Calculated properties

When an O atom (bonded to 1 In and 2 Ga; 3.70 Å from the defect) at an O vacancy (charge +2; the missing O was bonded to 3 In and 1 Zn; nearest metals In at 2.2 Å, Zn at 2.3 Å, In at 2.4 Å, In at 2.6 Å and Ga at 3.1 Å) in amorphous-phase InGaZnO4 is calculated with r²SCAN (remark: not checked against measurements; a learned potential made the glass; without the cell's charged background, about 0.2 eV higher per unit of positive charge; with the core hole its sign may differ), the initial-state oxygen 1s core-electron binding energy minus its mean value in the film without defects is 0.51 eV and the initial-state ΔBE(O 1s) vs. the same atom without the defect is 0.08 eV.